DFT results

Si-C bond rupture in the Si(OH)3-CH2F model cluster by HF(aq), representing a pristine or plasma-processed low-k film, 3 additional explicit H₂O, etchant at 1 mol L⁻¹, associative reaction path
functional: ωB97M-V/C-PCM//B3LYP-D4
remark: this method missed its lab check
Gibbs free energy of association of the separated reactants into the reactant complex at 25 °C: 17.3 kJ mol⁻¹
Gibbs energy of activation for TS1 measured from the separated reactants (Si-F formation and H transfer, 25 °C): 56.8 kJ mol⁻¹
Gibbs energy of the addition intermediate at 25 °C measured from the isolated reactants: 31.4 kJ mol⁻¹
ΔG of TS2 vs. separated reactants (Si–C cleavage + H transfer, 25 °C): 150.2 kJ mol⁻¹
ΔG_PC relative to isolated reactants (T = 25 °C): -112.4 kJ mol⁻¹

NaCl (space group No. 225), [100] tensile deformation with full transverse and shear relaxation
functional: DFT-r2SCAN
transverse strain perpendicular to the loading direction and to [010] at 9.4% tensile strain: -1.2 %
transverse strain perpendicular to the loading direction and to [010] at 10% tensile strain: -1.3 %

amorphous InGaO_x (In/Ga = 1/2), O atom (bonded to 2 In and 2 Ga; 2.13 Å from the defect) at an O vacancy with one H 3.6 Å away (charge -1; as H on metal; the missing O was bonded to 1 In and 2 Ga; the metals nearest to the vacant site are In at 1.5 Å, Ga at 1.7 Å, In at 2.5 Å, Ga at 3.0 Å and Ga at 3.3 Å)
functional: HSE06 on r2SCAN geometries
remark: such values missed their lab check; a learned potential made the glass; metals trap two of the electrons, and in HSE06 such forms are almost never as stable as charge +1
C_Q(¹⁷O): 1.37 MHz

Ni3Si (space group No. 221), L1₂, sheared along [11-2] on (111), normal and other shear stresses relaxed
functional: DFT-r2SCAN
stored elastic energy under 1.4% shear deformation: 0.7 meV per atom
stored elastic energy under 3.5% shear deformation: 3.9 meV per atom

single Sn adatom at an A step (with a square microfacet) of Os(0001)
functional: transition-state theory on r2SCAN+rVV10
remark: this method missed its lab check on barriers
hopping rate per path along the step edge, at its foot, at 25 °C: 75 s⁻¹
hopping rate per path along the step edge, at its foot, at 100 °C: 10000 s⁻¹
hopping rate per path along the step edge, at its foot, at 250 °C: 2.8e+06 s⁻¹
hopping rate per path along the step edge, at its foot, at 400 °C: 6.2e+07 s⁻¹

gaseous Ni(C2H5)Cl
functional: ωB97X-D3(BJ)
permanent electric dipole moment (μ): 5.79 D

shorted FeCAP made of (111)-oriented Pca21 ZrO2 and Ru(0001) electrodes, 6 cation planes thick, hcp Ru strained to fit the film, abrupt single-domain model, polarization counted from cubic fluorite, with 1/2 N added for each outermost cation at its top interface, polarized away from the top interface
functional: LDA on r2SCAN+rVV10 geometries
remark: not checked against measurements
E_z in the film (+z along the out-of-plane polarization): -0.2 MV/cm

hydroxylated monoclinic HfO2(-111) with 2.3 terminal OH, 2.3 bridging OH and 2.3 H2O per nm², reaction O-H* + AlMe3 → O-AlMe2* + CH4 (first ligand exchange), surface supercell of 1.31 nm²
functional: HSE06-D3(BJ)//r2SCAN+rVV10
remark: not checked against measurements
reaction energy ΔE, separated reactants → separated products: -3.10 eV
energy change from the separated reactants to the separated products, at the energetically preferred site found: -3.26 eV
energy of the adsorbed products relative to the separated reactants, before desorption: -3.41 eV
product desorption energy: 0.31 eV

amorphous Ta2O5 with a surface OH density of 4.7 nm⁻², etch step *Ta + *OH + HF(g) + HF(g) → *Ta-F + HF(g) + H2O(g) (HF turning OH into H2O, with a second HF as the proton's relay), at a site with one Ta that starts bonded to O at 1.88, O at 1.89, O at 1.90, O at 1.91 and O at 2.05 Å, 1.27 nm² cell
functional: r2SCAN+rVV10
remark: one patch of a glass that a learned potential made; the surface is metastable, as it has a lower form
ZPE correction to E_a (adsorbed state → TS): 0.03 eV
zero-point energy difference, transition state minus isolated reactants: 0.17 eV
zero-point contribution to the pre-reaction co-adsorption energy of the two molecules: 0.15 eV
change in zero-point energy from isolated reactants to isolated products: 0.04 eV

the gas-phase protolysis Ni(CH2CHCH2)Cp + CH3C(O)OH → Ni(CH3C(O)O)Cp + CH3CHCH2
functional: PBE0-D3(BJ)//ωB97X-D3(BJ)
remark: the same calculation in ωB97M-V missed its lab check on activation energies
activation enthalpy at 298 K relative to the separated reactants on the triplet surface: 21.9 kJ mol⁻¹

amorphous In-Ga oxide (In:Ga = 1:5), O atom (bonded to 1 In and 2 Ga; 2.96 Å from the defect) at an O vacancy (charge +2; the missing O was bonded to 3 Ga; nearest metals Ga at 2.1 Å, Ga at 2.4 Å, Ga at 3.0 Å, Ga at 3.1 Å and Ga at 3.6 Å)
functional: DFT-r2SCAN
remark: not checked against measurements; a learned potential made the glass; includes a lasting rearrangement of the glass; without the cell's charged background, about 0.2 eV higher per unit of positive charge; with the core hole its sign may differ
initial-state O 1s core-level binding energy shift relative to the O average in the defect-free film: 0.13 eV
initial-state ΔBE(O 1s) vs. the same atom without the defect: -0.05 eV

cubic InP (space group No. 216), substitutional Au impurity at the In site (AuIn), charge -2, atom: In with 4 P at 2.52 to 2.58 Å, 4.1 Å from the defect
functional: PBEsol ΔSCF on r2SCAN geometries
remark: such values missed their lab check, which had only other elements; one k-point can split like atoms by about 0.3 eV
In 3d core-level binding energy shift from the defect-free crystal: -0.57 eV

wurtzite AlN (space group P63mc), Be on Al's site next to a vacancy of N, charge 0, atom: Al with 3 N at 1.89 to 1.90 Å, 1.9 Å from the defect
functional: PBEsol ΔSCF on r2SCAN geometries
remark: such values missed their lab check, which had only other elements
Al 2p core-level binding energy shift from the defect-free crystal: 0.08 eV

oxygen vacancy near the interface of silicon (110) with SiO2, d = 2.6 Å from interface 2 into a-SiO2, local coordination 2 × Si
functional: DFT-HSE06
remark: one site in one model; shallow levels aren't counted
Fermi-level-independent charge state within the band gap of Si: 0.00 e

decomposition of adsorbed CCHCC to adsorbed CHC and adsorbed C2 on the Ir(100) surface
functional: rev-vdW-DF2
remark: this method missed its lab check
E_a from the adsorbed reactant: 1.47 eV

amorphous In-Ga oxide (In:Ga = 2:1), O atom (of a hydroxyl; neighbours In at 2.16 Å (which has 5 O), In at 2.21 Å (6 O); H at 0.971 Å; 0.97 Å from the defect) at interstitial H (charge -1; as a hydroxyl; nearest metals In at 2.8 Å, In at 2.9 Å, Ga at 2.9 Å, In at 3.0 Å and In at 3.1 Å)
functional: HSE06 on r2SCAN geometries
remark: such values missed their lab check; a learned potential made the glass; metals trap two of the electrons, and in HSE06 such forms are almost never as stable as charge +1; includes a lasting rearrangement of the glass; the sign means little, as η is near 1
C_Q(¹⁷O): -6.17 MHz
asymmetry parameter of the nuclear quadrupole interaction: 0.92

surface reaction Ni(CH3N(CH2)CH2CH2N(CH3)CH3)Cl2(ads) → NiCl2(ads) + CH3N(CH2)CH2CH2N(CH3)CH3(ads) on Al-terminated Ni2Al3(10-11)
functional: optB88-vdW//rev-vdW-DF2
remark: the same calculation in rev-vdW-DF2 missed its lab check
E_a from the adsorbed reactant: 0.56 eV

Cl replacing O in the TiN(001)/m-HfO2(010)/TiN(001) stack with 3.7 additional O per square nanometre, distance to the outermost electrode plane 10.2 Å, interface 1, in HfO2 (monoclinic), coordination 3 Hf, sheet density 9.4×10¹³ cm⁻²
functional: LAK
remark: one site in one model; includes a wider rearrangement of the stack; not checked against measurements
defect formation energy for electrons exchanged with the electrode Fermi level, with respect to Cl2 and O2 molecules: 4.93 eV

bare MgO (100) substrate, C atom (bonded to H and 2 C, and to Mg of the surface) of intact adsorbed hexafluoroacetylacetone (enol), adsorption density 0.71 nm⁻²
functional: PBEsol ΔSCF on r2SCAN+rVV10 geometries
remark: not checked against measurements; at best metastable, as a reacted form is lower; a bond of the surface opens
C 1s BE shift from C bonded to H and 2 C in Hhfac vapor: -3.13 eV

the transition state for diffusion of N into the Al-terminated RuAl(100) surface, the most weakly bound atom of an adsorbed layer of 5.6 N atoms/nm² (4 per cell), with the others left on the surface, between its most stable site up to 2.15 Å deep and that 2.15 to 4.3 Å deep
functional: rev-vdW-DF2
maximum host-atom displacement induced by all N atoms in the cell: 0.56 angstrom
substrate distortion energy E_dist per cell from all nitrogen atoms combined: 3.46 eV

the aqueous cleavage of the In-N bond of InCl2(H2O)-NHIn(OH)2(H2O) (a cluster model of InN) by water, 3 further explicit waters, in pure water, hydrolysis
functional: PBE0-D3(BJ)/SMD//B3LYP-D4
remark: this method missed its lab check; the metal has fewer neighbors than in many solids, so may react far more easily than its film; the metal may hold too few waters; ωB97M-V's barriers on metals are below measured ones; forms with a further bridge, which can be much lower, were left out
effective activation Gibbs energy at 25 °C (maximum rise above the lowest preceding minimum, reactants included): 65.6 kJ mol⁻¹
log₁₀(k_TST/s⁻¹) per bond (pure H₂O, 25 °C): 1.3

H/Si(100)-(2×1) with H-Si-Si-H dimers, etch step (*Si)2(*SiH)SiH + F2(g) → (*Si)(*SiH)SiHF + *SiF (F2 breaking the Si-Si back bond; doped with As; As in place of a subsurface Si, two bonds from the site), in-plane cell area of 1.18 nm²
functional: r2SCAN+rVV10
remark: for very heavy doping, and the dopant's effect is uncertain by about 0.1 eV; its k-points omit Γ, so the gap may be too wide
highest occupied eigenvalue of the reacted slab, referenced to the vacuum level, with no gas-phase products present: -3.82 eV
vacuum-aligned lowest unoccupied level of the product slab, free of gaseous products: -3.71 eV

interstitial Sn in amorphous ZrO2, q = +4 e, averaged over the simulation cells
functional: DD-PBE0 on r2SCAN geometries
remark: not checked against measurements; a learned potential made the glass; a saddle is unconfirmed; a lower path may be missing
E_m (10 Å, from lowest-energy site): 4.71 eV

Ru_Sc at the Σ3 (112)[1-10] STGB in L1₂ Al3Sc, number of solute atoms per unit GB area = 0.61 nm⁻²
functional: DFT-r2SCAN
remark: not checked against measurements
segregation energy at the most favorable site relative to the corresponding bulk Al3Sc site, negative if segregating: -1.47 eV